formula, space group, theory, remark, result
Hf2Zr2Co2In5, P2/m, r²SCAN, -, Hf 5d orbital occupancy per atom 3.1; occupied Hf 5d band center relative to the Fermi level -2.39 eV; Zr 4d orbital occupancy per atom 3.2; occupied Zr 4d band center relative to the Fermi level -2.03 eV; Co 3d orbital occupancy per atom 7.8; occupied Co 3d band center relative to the Fermi level -2.23 eV
Fe2(HPO3)3, #176, r2SCAN+U, -, asymptotic Curie temperature -46 K
Sc3MoB7, #63, r²SCAN, -, mean atomic volume 10.4 Å^3/atom
Ag2H2F5, C2/m, r²SCAN, -, magnetization M 0.00 Bohr magnetons per atom
FrBe2F5, #5, r²SCAN, -, ⟨V_Bader⟩(Fr) 41.4 Å3; ⟨V_Bader⟩(Be) 1.3 Å3; ⟨V_Bader⟩(F) 16.8 Å3
SrCaAu2Sb2, #164, r2SCAN+rVV10, -, ⟨V_Bader⟩(Sr) 19.7 Å3; ⟨V_Bader⟩(Ca) 14.3 Å3; ⟨V_Bader⟩(Au) 29.3 Å3; ⟨V_Bader⟩(Sb) 32.7 Å3
La2MnO6, #15, r2SCAN+U, -, ΔE to next VB (same spin) 0.09 eV
Mg6SnBi2, #71, r2SCAN+rVV10, -, Im ε_inter at ħω = 3 eV 24; Im ε_inter at ħω = 5 eV 4.7
YRhAu2, #139, r²SCAN, -, ⟨V_Bader⟩(Y) 13.2 Å3; ⟨V_Bader⟩(Rh) 19.0 Å3; ⟨V_Bader⟩(Au) 20.2 Å3
Zr6NS, #155, r²SCAN, -, density of states at the Fermi level 0.58 per eV per atom
Li8ZrO6, #148, r²SCAN, -, splitting of the top two valence bands 0.00 eV
Na2PaUSe4, #10, r2SCAN+rVV10, -, magnetization M 0.00 Bohr magnetons per atom
CsSr(N3)3, #15, r2SCAN shifted to the HSE06 gap, -, "n (λ = 589 nm, E at 45° to a) 1.60; n at 589 nm along the indicatrix axis 15° from the crystallographic c axis 1.71; refractive index along the b axis at 589 nm 2.26"
Na3CrSiO4(CO3), #11, r2SCAN+U shifted to the HSE06 gap, -, "refractive index along the b axis at 589 nm 1.62; n (λ = 589 nm, E at 14° to a) 1.65; n at 589 nm along the indicatrix axis 12° from the crystallographic c axis 1.70"
LaPdSb, #186, r2SCAN+rVV10, "metallic, and in good metals electrons carry most of the heat", Pugh ratio (K/G) 2.35; longitudinal sound velocity 4.08 km s⁻¹; shear sound velocity 2.13 km s⁻¹; Debye-averaged speed of sound 2.38 km s⁻¹; Debye characteristic temperature 242 K; κ_min 0.54 W/mK
Sc3BiPO, P21/m, r²SCAN, -, reflectance at 450 nm 39 %; reflectance at 550 nm 40 %; reflectance at 633 nm 37 %; reflectance at 650 nm 37 %